Calculated properties

Task: estimate the RPBE//rev-vdW-DF2 result for the dissociation of SiH2OC(CH3)(CHC(CH3)(O))* into acac* and SiH2* on Si-terminated NiSi2(111) (acac: acetylacetonate) (remark: not checked against measurements).
Answer: reaction energy for separately adsorbed reactants and products 0.31 eV

Q: What does LAK on r2SCAN geometries give for an O atom (bonded to 1 In and 2 Ga; 3.28 Å from the defect) at an O vacancy holding two H (charge +2; as one H on metal and a hydroxyl; the missing O was bonded to 2 In and 1 Ga; nearest metals Ga at 1.9 Å, In at 2.0 Å, In at 2.3 Å, Ga at 3.3 Å and Zn at 3.6 Å) in amorphous InGaZnO4 (cooled at 3 K/ps) (remark: such values missed their lab check; a learned potential made the glass)?
A: The C_Q(¹⁷O) is 5.64 MHz.